Calculations on an O atom (bonded to 3 In and 1 Ga; 2.92 Å from the defect) at interstitial H (charge -1; as a hydroxyl; nearest metals Zn at 2.4 Å, Zn at 2.5 Å, Zn at 2.6 Å, In at 2.6 Å and Ga at 2.8 Å) in amorphous InGaZnO4 with LAK on r²SCAN geometries (remark: such values missed their lab check; a learned potential made the glass; it may ionize in a larger cell; metals trap two of the electrons, and in HSE06 such forms are almost never as stable as charge +1) yield a nuclear quadrupole coupling constant C_Q of ¹⁷O of 1.85 MHz.

Calculations on In on a lattice site (In(C)) in cubic diamond (C) (defect charge +1, spin moment 2 μB, concentration 1·10²⁰ cm⁻³, neglecting scattering by free electrons and holes) with PBEsol (partly with r²SCAN force constants) + T-matrix and Boltzmann transport (remark: the same calculation in r2SCAN missed its lab check on dopants that give free carriers; leaves out scattering by the defect's spin or reorientation; rough, as its spin state depends on the k-points) yield a mean defect scattering rate of 4 THz phonons of 26 ns⁻¹, a mean defect scattering rate of 6 THz phonons of 590 ns⁻¹, a mean defect scattering rate of 8 THz phonons of 100 ns⁻¹, a mean defect scattering rate of 12 THz phonons of 210 ns⁻¹, a mean defect scattering rate of 16 THz phonons of 180 ns⁻¹ and a mean defect scattering rate of 24 THz phonons of 140 ns⁻¹.